First-principles data

| Formula | Space group | Functional | Remark | Formation enthalpy [eV atom⁻¹] |
|---|---|---|---|---|
| ScYO3 | R-3, No. 148 | SCAN | doubtful: it includes the strain energy of another functional's geometry | -3.85 |
| Rh4CoNiZn6 | I4/mmm, No. 139 | r2SCAN | - | -0.33 |
| MnIr3Ga4 | Im-3m, No. 229 | PET-OMat-S (machine-learned potential) | not the ground state | -0.29 |
| Hf5ScRh4 | P4/mmm, No. 123 | PBEsol | - | -0.66 |
| Ti2FeIr | P4/mmm, No. 123 | mBEEF | - | -0.71 |
| MoMnRuZn | F-43m, No. 216 | PBEsol | - | 0.06 |
| MgCdPt4Ga2 | Cmmm, No. 65 | PBEsol | - | -0.57 |
| CaCuAs | P4/nmm, No. 129 | PET-MAD-S 1.6 (machine-learned potential) | - | -0.87 |
| GdPdSn2 | P4/nmm, No. 129 | PBEsol | - | -0.73 |
| Ta2Nb2TiN5 | P-6m2, No. 187 | LAK | doubtful: it includes the strain energy of another functional's geometry | -1.31 |
| SrGe2P2 | R-3m, No. 166 | OFR2 | doubtful: it includes the strain energy of another functional's geometry | -0.44 |
| Zn2SbFe3O8 | R-3m, No. 166 | PBEsol | - | -1.29 |